## reaction Ru(CH2CHCHCH2)(PhEt)* + O* → Ru(CH2CHCHCH2)* + cyclo[C(CH2CH3)(O)CHCHCHCHCH]* on Ru(0001) precovered with 7.5 O per nm², 1.59 nm² cell, PhEt: ethylbenzene
rev-vdW-DF2 results
remark: the barrier may be far too high, as the path may not begin at the reactant's lowest pose; the barrier may be too low, as DFT didn't follow the whole path; DFT didn't follow the whole path
r(Ru···C) of the scissile bond in the transition structure: 2.70 Å
d(C–O) at the transition state for the incipient bond: 1.48 Å
ν‡ (magnitude of the imaginary frequency, fixed slab): 168 cm^-1
net atomic Bader charges summed over the adsorbate in the transition state: -0.20 e
ZPVE correction to the forward barrier height: 0.06 eV